DFT results

Within HSE06+BSE, C2S (C2/c) is found to have a n at 589 nm including e–h interaction of 1.784. In the lab, Ca2SiO4 (larnite) shows a refractive index of 1.715 (at 589 nm, single tabulated value).
4H-silicon carbide (biaxial ε∥ = -1.5%, (101̄0) plane) was studied in HSE06+BSE, where its n at 589 nm including e–h interaction equals 2.680. When unstrained SiC (4H, P63mc) is measured, the refractive index is 2.712.
Within G0W0+BSE, AlGeO₃ (P3̄1m) (at 2.5 gigapascals) is found to have a n at 589 nm including e–h interaction of 1.811.
Within HSE06+BSE, orthorhombic MgSiN2 (Pna21) is found to have a n at 589 nm including e–h interaction of 2.145.
AlBN₂ (P3m1) (biaxially strained by +1% in the (0001) plane, cell otherwise fixed) was studied in HSE06+BSE, where its n at 589 nm including e–h interaction equals 2.277.
Within HSE06+BSE, bromellite (beryllia) is found to have a n at 589 nm including e–h interaction of 1.771. In the lab, it shows a refractive index of 1.72 (hexagonal, at 589 nm).
Within HSE06+BSE, ordered Sc₀.₂₅Ga₀.₂₅Al₀.₅N (Pmm2) is found to have a n at 589 nm including e–h interaction of 2.393.
magnesium metastannate (Imma) was studied in HSE06+BSE, where its n at 589 nm including e–h interaction equals 2.025.
MgHfN₂ (I4̄2d) was studied in HSE06+BSE, where its n at 589 nm including e–h interaction equals 2.466.
SrCa₂O₃ (P3̄m1) (at 6 gigapascals) was studied in HSE06+BSE, where its n at 589 nm including e–h interaction equals 2.030.
Within HSE06+BSE, ordered Mg₁.₅Zn₀.₅SiO₄ (R3̄m) is found to have a n at 589 nm including e–h interaction of 1.775.
Within G0W0+BSE, GeTiO₄ (Cc) (biaxial ε∥ = +2%, (100) plane) is found to have a n at 589 nm including e–h interaction of 1.706.
Within HSE06+BSE, pyrochlore lutetium titanate (at 6 gigapascals) is found to have a n at 589 nm including e–h interaction of 2.424.
ordered Ge₀.₅Si₀.₅O₂ (Cmmm) (biaxially strained by -3% in the (001) plane, cell otherwise fixed) was studied in HSE06+BSE, where its n at 589 nm including e–h interaction equals 1.894.
Within HSE06+BSE, BiGaO₃ (Cm) (biaxially strained by +2% in the (001) plane, cell otherwise fixed) is found to have a n at 589 nm including e–h interaction of 2.364.
Within HSE06+BSE, CaTi2O4-type magnesium aluminum oxide (under uniaxial strain of +1.5% in the [100] direction) is found to have a n at 589 nm including e–h interaction of 1.809. In experiments on unstrained MgAl2O4 (spinel, Fd-3m), the refractive index is 1.718 (isotropic).
NaAlAsH (P63mc) (+2% uniaxial strain along [11-20]) was studied in G0W0+BSE, where its n at 589 nm including e–h interaction equals 2.820.
Within HSE06+BSE, TaSbO₅ (P4/n) is found to have a n at 589 nm including e–h interaction of 2.166.
BaAl2Se4 (I422) was studied in HSE06+BSE, where its n at 589 nm including e–h interaction equals 2.529.
BaBi2ZrO6 (R-3) was studied in HSE06+BSE, where its n at 589 nm including e–h interaction equals 2.334.
Within HSE06+BSE, ordered ZnS₀.₈Te₀.₂ (I4̄) is found to have a n at 589 nm including e–h interaction of 2.770.
TeO3 (R-3c) (-3% biaxial strain in the (11-20) plane) was studied in G0W0+BSE, where its n at 589 nm including e–h interaction equals 2.054.
Sr2Sc2O5 (C2/m) (at 2.5 GPa) was studied in G0W0+BSE, where its n at 589 nm including e–h interaction equals 2.062.
CaAl₂Se₄ (I4̄2m) was studied in HSE06+BSE, where its n at 589 nm including e–h interaction equals 2.455.